DFT results

Task: estimate the hybrid DFT (HSE06) result for TlPb2BiO4 in P4mm, no. 99.
Answer: calculated direct band gap 1.82 eV, density 8.45 g/cm^3 and energy relative to competing phases 34 meV/atom

Task: estimate the a calculation of effective masses (r2SCAN on HSE06's structure, without spin-orbit coupling) result for lithia in Fm-3m, no. 225.
Answer: average hole effective mass 2.17 m_e, DOS effective mass of electrons m_de 1.12 m_e, m*_e along the lightest axis 0.52 m_e, heaviest principal electron mass 0.52 m_e, energy separation to the next conduction band at the CBM 5.00 eV and hole DOS mass 7.13 m_e

Q: What does r2SCAN+rVV10 give for Laves phase KBi2?
A: The total magnetic moment per atom is 0.0 μB per atom.

Task: estimate the r2SCAN+rVV10 result for BaPdPb in P213.
Answer: volume 31 Å³/atom